Simulation summary

Formula	Symmetry	System	Theory	Remark	Result
WRh	Pmma	(001) surface	RPBE	-	E_ad of H using RPBE -0.544 eV
WNiP	P6̄2m, no. 189	(112̄1) slab	RPBE	-	E_ad of H using RPBE -0.71 eV
TiGeSi	Cmcm	(131) surface, slab: large	RPBE	-	E_ad of H using RPBE -0.13 eV; E_ads of OH (RPBE) -0.764 eV; relative adsorption energy E_ad(H) − E_ad(OH) at the RPBE level 0.64 eV
Pd₄Au₃Zn	I4/mmm, no. 139	(114) slab	RPBE	-	E_ad of H using RPBE -0.28 eV
V5Se4	C2/m	(20-1) surface	RPBE	-	E_ad of H using RPBE 0.47 eV; E_ad of S using RPBE -0.08 eV; ΔE_H* − ΔE_S* (RPBE) 0.55 eV
FePd8	I4/mmm	(301) surface	RPBE	-	E_ad of H using RPBE -0.44 eV
NiRhSb₆	C2/m, no. 12	-	RPBE	-	E_ad of H using RPBE 0.01 eV; E_ad of S using RPBE -0.184 eV; ΔE_H* − ΔE_S* (RPBE) 0.19 eV
CrNi6Cu	P4/mmm	(112) surface	RPBE	-	E_ad of H using RPBE -0.49 eV; E_ads of CH₃ (RPBE) 0.56 eV; relative adsorption energy E_ad(H) − E_ad(CH₃) at the RPBE level -1.06 eV
TlHf₅N₄	R3̄m, no. 166	(101̄10) slab	RPBE	-	E_ad of H using RPBE -0.49 eV; E_ads of OH (RPBE) -1.642 eV; relative adsorption energy E_ad(H) − E_ad(OH) at the RPBE level 1.15 eV
NiIrGe2	P21/m	slab: large	RPBE	-	E_ad of H using RPBE -0.18 eV; E_ad of S using RPBE -0.683 eV; ΔE_H* − ΔE_S* (RPBE) 0.50 eV
Sc₄FeAl₃	P4/mmm, no. 123	(001) slab	RPBE	-	E_ad of H using RPBE -0.60 eV; E_ads of CH₃ (RPBE) 0.22 eV; relative adsorption energy E_ad(H) − E_ad(CH₃) at the RPBE level -0.82 eV
CuGeAsTe	R3m, no. 160	(0001) slab	RPBE	relaxed again to a volume 9% larger than its try's	E_ad of H using RPBE 0.18 eV
YNiGe2	Cmcm	(010) surface, slab: large	RPBE	-	E_ad of H using RPBE -0.07 eV
ZrIn3	I4/mmm	(112) surface	RPBE	-	E_ad of H using RPBE -0.07 eV; E_ads of OH (RPBE) -1.211 eV; relative adsorption energy E_ad(H) − E_ad(OH) at the RPBE level 1.14 eV
Nb₃Mo	Fm3̄m, no. 225	(110) slab	RPBE	-	E_ad of H using RPBE -0.78 eV; E_ads of OH (RPBE) -1.42 eV; relative adsorption energy E_ad(H) − E_ad(OH) at the RPBE level 0.64 eV
Mg₂Au₅Ga	Pbam, no. 55	(041) slab	RPBE	-	E_ad of H using RPBE 0.309 eV; E_ads of CO (RPBE) -0.27 eV; relative adsorption energy E_ad(H) − E_ad(CO) at the RPBE level 0.58 eV
chalcopyrite magnesium silicon arsenide	-	-	RPBE	−0.17 eV on another face	E_ad of H using RPBE 0.13 eV
MnFeSi2	P21	(100) surface	RPBE	-	E_ad of H using RPBE -0.12 eV; E_ad of Cl using RPBE -0.92 eV; ΔE_H* − ΔE_Cl* (RPBE) 0.81 eV
ZrFe₂Si₂	I4/mmm, no. 139	(001) slab	RPBE	relaxed again to a c axis 11% shorter than its try's	E_ad of H using RPBE -0.15 eV; E_ad of N using RPBE -0.78 eV; ΔE_H* − ΔE_N* (RPBE) 0.625 eV
MgZnSeS	R3m, no. 160	(112̄0) slab	RPBE	-	E_ad of H using RPBE 1.70 eV
SrMg₅Cu₂	Immm, no. 71	(103) slab	RPBE	-	E_ad of H using RPBE -0.258 eV; E_ads of CO (RPBE) -0.60 eV; relative adsorption energy E_ad(H) − E_ad(CO) at the RPBE level 0.34 eV
Mg7Ga	P-6m2	(0001) surface	RPBE	-	E_ad of H using RPBE -0.06 eV
TaMn₂ Laves phase	-	(112̄0) slab	RPBE	-	E_ad of H using RPBE -0.77 eV; E_ads of CH₃ (RPBE) 0.29 eV; relative adsorption energy E_ad(H) − E_ad(CH₃) at the RPBE level -1.06 eV
BaGa	R3̄m, no. 166	(0001) slab	RPBE	-	E_ad of H using RPBE -0.53 eV; E_ad of O using RPBE -1.87 eV; ΔE_H* − ΔE_O* (RPBE) 1.34 eV